DFT results

## ordered W₀.₃₇₅Mo₀.₆₂₅ [C2/m], shear strain of +2.25% between the [001] and [010] directions
DFT-LDA results
D(E) averaged from about 0.2 eV below to about 0.2 eV above E_F: 0.532 states/eV per atom

## Zr₅Bi₃As [P6₃/mcm]
MACE-MPA-0 (machine-learned potential) results
formation energy from the elements: -0.6 eV atom⁻¹

## ordered K₀.₅Na₀.₅Ta₀.₅Nb₀.₅O₃ [Pmmm]
GGA-PBEsol results
remark: doubtful
directionally averaged hole effective mass (harmonic mean): 1.780 m₀

## VAlO₃ [R3̄], (0001) biaxial strain, ε = -3%
GGA-PBE results
D(E) averaged from about 0.2 eV below to about 0.2 eV above E_F: 0.455 states/eV per atom
spin polarization near the Fermi level: 87.23 %
highest spin magnetic moment among all atomic sites: 1.569 Bohr magnetons